| Crystal | Space group | System | measured | Method | Remark | Result |
|---|---|---|---|---|---|---|
| Rb$_{3}$RhO$_{4}$ | I4/mmm, no. 139 | uniaxial [100] strain of -3% | - | HSE06 hybrid DFT | - | largest single-site spin moment (m$_{max}$) 0.920 μ_B |
| C6H14N4O4Te2 | P-1 | at 0.5 GPa | - | r2SCAN+D3(BJ) | - | average volume per atom 11.1 A^3/atom |
| Ca$_{2}$Ni$_{2}$O$_{5}$ | P4/mmm, no. 123 | under biaxial strain of +1.2% in the (110) plane | - | HSE06 hybrid DFT | doubtful | calculated bandgap 0.89 eV |
| FePtNi$_{4}$ | Cmmm, no. 65 | under biaxial strain of +4.5% in the (100) plane | - | PBEsol+DMFT | - | maximum long-time d-shell magnetic moment in the paramagnetic phase 2.696 μ_B; largest instantaneous d-shell magnetic moment 2.879 μ_B |
| HfO$_{2}$ | Pbca, no. 61 | - | HfO2 (phase not stated): formation enthalpy = -1094 kJ/mol, or -3.78 eV/atom | r2SCAN meta-GGA | - | formation energy per atom -3.89 eV/atom |
| Hf$_{2}$Zr$_{2}$CN$_{3}$ | P3m1, no. 156 | at a pressure of 4.5 GPa | - | DFT (PBEsol) | - | average volume per atom 11.6 A^3/atom |
| La$_{6}$InGa$_{2}$ | P$\bar{6}$2m, no. 189 | - | - | PET-OMat-S (machine-learned potential) | without LO-TO splitting | highest optical phonon frequency at Γ 156 cm^-1 |
| Al$_{4}$GaN$_{5}$ | I$\bar{4}$m2, no. 119 | - | - | r2SCAN meta-GGA | - | single-crystal elastic constant C33 302.8 GPa; single-crystal elastic constant C44 190.5 GPa; Poisson's ratio (Voigt–Reuss–Hill average) 0.244; empirical-model Hv 19.55 GPa; longitudinal sound velocity v$_{l}$ (polycrystalline) 9.927 km s⁻¹; v$_{t}$ (polycrystal) 5.780 km s⁻¹ |
| LaYO3 | Pm-3m | - | - | r2SCAN meta-GGA | - | absorption edge at α = 10 μm⁻¹ 3.147 eV; reflectance at 589 nm 16.80 %; n at 589 nm 2.389; imaginary refractive index (589 nm) 0.000; n at 193 nm 1.573; imaginary refractive index (193 nm) 1.359 |
| Zr$_{3}$PbC | Cmcm, no. 63 | under biaxial strain of +0.8% in the (010) plane | - | PET-OMat-S (machine-learned potential) | - | strain energy per atom 1.205 meV per atom; average of the two in-plane principal stresses (tension taken as positive) 1.281 GPa |
| MgCu$_{2}$Zn$_{3}$Si$_{2}$ | P3m1, no. 156 | - | - | PET-OMat-S (machine-learned potential) | - | single-crystal elastic constant C44 8.17 GPa; Poisson's ratio (Voigt–Reuss–Hill average) 0.415; longitudinal sound velocity v$_{l}$ (polycrystalline) 3.963 km s⁻¹; v$_{t}$ (polycrystal) 1.507 km s⁻¹; θ$_{D}$ from elastic constants 203.5 K |
| ZrNbCAs | P3m1, no. 156 | - | - | DFT (PBEsol) | - | average volume per atom 14.9 A^3/atom |